DFT results

* monoclinic HfO₂, complex formed by lutetium incorporated on the hafnium sublattice and tungsten incorporated on the hafnium sublattice, charge +1, atom: Lu with 7 O at 2.13 to 2.35 Å, part of the defect: HSE06 ΔSCF on r2SCAN geometries (remark: such values missed their lab check, which had only other elements) Lu 4d core-level shift with respect to Lu_Hf in the -1 charge state 0.61 eV
* low quartz (O₂Si), complex formed by phosphorus incorporated on the silicon sublattice and tin incorporated on the silicon sublattice, total magnetization (μB): 1 for q = 0, 0 for q = -1, metastable minimum for q = -1: r²SCAN (remark: such values missed their lab check) full width at half maximum of the emission band at 0 K for electron capture at charge 0 0.58 eV, emission linewidth at 0 K for hole capture by the -1 charge state 0.58 eV